Cr3Ni7(1 1 0) surface in C2/m was studied in r2SCAN, where its electron work function equals 4.5 eV.

Within r2SCAN+rVV10, the (111) surface of Sc3AlO in Pm-3m is found to have an electron work function of 4.1 eV.

D03 Fe3Ga(1 1 0) surface was studied in r2SCAN, where its electron work function equals 4.7 eV.

Within r2SCAN, ErCu4Be(11-20) surface in R3m is found to have an electron work function of 3.8 eV.

Within r2SCAN, MnFe2B4(1 1 2) surface in Immm is found to have an electron work function of 5.0 eV.

Within r2SCAN, Mn2Ni5Ge(0 4 1) surface in Pbam is found to have an electron work function of 4.7 eV.

AgAuTe(2 0 -1) surface in C2/m was studied in r2SCAN, where its electron work function equals 4.7 eV.

The (001) surface of MgIrIn in Pmmm was studied in r2SCAN, where its electron work function equals 4.1 eV.

Within r2SCAN, Hf2CoAl3(21-30) surface in P6_3/mmc is found to have an electron work function of 4.1 eV.

Nb3GaSi(3 1 1) surface in Cmmm was studied in r2SCAN, where its electron work function equals 4.2 eV.

TaBeB(10-12) surface in P6_3/mmc was studied in r2SCAN, where its electron work function equals 4.7 eV.

PtIrO4(0 1 0) surface in Cmmm was studied in r2SCAN, where its electron work function equals 6.7 eV.